Computed values

| Formula | Space group | System | Functional | Remark | Result |
|---|---|---|---|---|---|
| Al3PAs2 | C2 | (100) surface, 17.8 Å film | DFT-PBEsol | - | electron affinity 4.57 eV |
| MgZn$_2$SeTe$_2$ | P3m1, #156 | I at the Te position (I$_\text{Te}$) (next to 3 Mg and 1 Zn), 1 out of 18 | DFT-PBEsol | - | substitution energy 0.24 eV |
| Co$_2$GaGe$_2$ (0001) surface | P$\bar{3}$m1, #164 | t$_{film}$ = 4.7 Å | DFT-PBEsol | - | computed band gap 0.00 eV |
| In$_4$AlGa$_3$N$_2$As$_6$ | Cm, #8 | - | DFT-HSE06 | - | computed band gap 0.00 eV |
| β-TeO$_3$ | - | Ca at the Te position (Ca$_\text{Te}$), 1 out of 8 | PBEsol+SOC | - | net spin moment of the cell 4 μB; largest spin moment on one atom 0.362 μB; largest orbital moment on one atom, in size 0.002 μB |
| In$_4$Ga$_2$P$_3$As$_3$ | Pm, #6 | neutral In on the Ga site (In$_\text{Ga}$) (next to 1 As and 3 P), 24-atom host supercell, chemical potentials taken from the elemental phases | DFT-HSE06 | doubtful: it includes the strain energy of another functional's geometry | formation energy 0.12 eV |
| YZr$_2$N$_3$ | P$\bar{3}$m1, #164 | Hf at the Zr position (Hf$_\text{Zr}$), 1 out of 8 | N12 | - | density of states within about 0.4 eV of the Fermi level 0.281 states/eV per atom |
| AsP$_5$ | Cm, #8 | - | HSE06+D3 | - | computed smallest direct gap 0.845 eV |
| TaSi2C3 | Cm | Sc substituting for Ta (site 2 of 2), 1 in 6 | DFT-HSE06 | doubtful: it includes the strain energy of another functional's geometry | substitution energy -1.38 eV |
| ordered In0.25Ga0.25Al0.5N | P-42c | Mg_In, site fraction 1/4 | DFT (LDA) | doubtful: the moment doesn't fit the electron count, so bands are partly filled on this k-mesh | net spin moment of the cell 0.873 μB; largest spin moment on one atom 0.190 μB |
| YScTe$_3$ (010) surface | P2$_1$/m, #11 | t$_{film}$ = 6.3 Å | DFT-PBEsol | - | surface energy 0.68 J/m² |
| Al$_3$B$_5$N$_5$P$_3$ | Cm, #8 | neutral B self-interstitial (B$_\text{i}$), 32-atom host supercell, chemical potentials taken from the elemental phases | r2SCAN+D3(BJ)-ATM | - | formation energy 1.20 eV |